DFT results

- film of SnO$_{2}$(100) on Ta$_{3}$N$_{5}$(001): r²SCAN+rVV10 work of separation W$_{sep}$ 1.05 J/m2, minimum interfacial distance 2.06 angstrom, interface dipole barrier 0.857 eV
- Al(100)/NaCl(100): r²SCAN+rVV10 with HSE06 band edges (remark: this method failed a lab check: a barrier's change between two metals on one substrate) n-SBH 2.70 eV, p-SBH 3.98 eV
- trigonal Ta$_{4}$C$_{2}$N (No. 164), partner: Cu(111), face: (0 0 1): r²SCAN+rVV10 DFT (r2SCAN+rVV10) work of adhesion to the copper (111) surface 4.52 J/m2
- film of 1T'-MoTe$_{2}$(001) on Tm(0001): r²SCAN+rVV10 work of separation W$_{sep}$ 2.32 J/m2, minimum interfacial distance 2.95 angstrom, contact potential difference Φ(MoTe$_{2}$) − Φ(Tm) 1.41 eV
- film of KF(100) on CsO(010), coincidence cell 4: r²SCAN+rVV10 work of separation W$_{sep}$ 0.312 J/m2, minimum interfacial distance 2.51 angstrom, interface dipole barrier -0.137 eV
- film of LiCl(100) on NiSi$_{3}$P$_{4}$(100), coincidence cell 2: r²SCAN+rVV10 minimum interfacial distance 2.73 angstrom, interface dipole barrier 0.0565 eV
- In0.5Ga0.5As/In0.375Al0.625As0.9375Sb0.0625 on InP(001): HSE06 with spin–orbit coupling conduction band offset (In$_{0.375}$Al$_{0.625}$As$_{0.9375}$Sb$_{0.0625}$ relative to In$_{0.5}$Ga$_{0.5}$As) 0.622 eV, valence band offset (In$_{0.5}$Ga$_{0.5}$As relative to In$_{0.375}$Al$_{0.625}$As$_{0.9375}$Sb$_{0.0625}$) 0.211 eV, calculated E$_{g}$(In$_{0.5}$Ga$_{0.5}$As) 0.652 eV, calculated E$_{g}$(In$_{0.375}$Al$_{0.625}$As$_{0.9375}$Sb$_{0.0625}$) 1.49 eV
- film of In(101) on rhombohedral Ga$_{2}$O$_{3}$(0001): r²SCAN+rVV10 (remark: this method failed a lab check: work of separation) work of separation W$_{sep}$ 1.00 J/m2